Calculated properties

Task: estimate the PBEsol with spin–orbit coupling + Landauer transport result for Ta-decorated Σ3 (112)[1-10] coherent twin boundary of bcc W (dopant on W site, 2.71 dopant atoms/nm²) (remark: the same calculation in r2SCAN missed its lab check on pure metals' clean boundaries; the solute hardly binds there; the solute's site lies off the boundary plane; may not be converged).
Answer: excess specific resistance relative to the clean boundary 0.090 fΩ m², specific resistance 1.28 fΩ m², mean electron reflection probability 50.1 % and Landauer G/A 0.3902 ×10¹⁵ S/m²

Q: What does r²SCAN + Landauer transport give for Ta at the Σ5(001) twist GB in fcc Cu (dopant on Cu site, 1.56 dopant atoms/nm²) (remark: this method missed its lab check on pure metals' clean boundaries; may not be converged)?
A: The excess specific resistance relative to the clean boundary is 0.362 fΩ m², the specific resistance is 0.520 fΩ m², the mean electron reflection probability is 36.5 % and the Landauer G/A is 0.7026 ×10¹⁵ S/m².